DFT results

| Formula | System | Method | Remark | E_reaction (passivation, H₂ reservoir) at EF = E_midgap of amorphous InGaZnO₄, negative for exothermic [eV] |
|---|---|---|---|---|
| model 2 of the a-SiO₂/a-InGaZnO₄ interface with a nearby O vacancy and added H | 1.2 Å into the amorphous InGaZnO4 from interface 1 | hybrid DFT (HSE06) | one site in one model; the defect moves or rebonds away from this site; a nearby site is lower; a lower structure may be missing; the passivant doesn't stay bonded at the defect; an unsure charge correction; its depth differs with its charge; not checked against measurements | -2.50 |